Task: estimate the r2SCAN+rVV10 with HSE06 band edges result for LaYO₃(100) [Pnma]/Ar(110) [Fm3̄m].
Answer: valence band offset (LaYO₃ relative to Ar) 4.87 eV and conduction band offset (LaYO₃ relative to Ar) 0.812 eV

Task: estimate the r2SCAN+rVV10 result for a ZnSe(100) [F4̄3m]/ZrO₂(001) [P4₂/nmc] stack.
Answer: work of separation 0.453 J m-2, shortest interfacial contact distance 2.02 Å and interfacial dipole 0.726 eV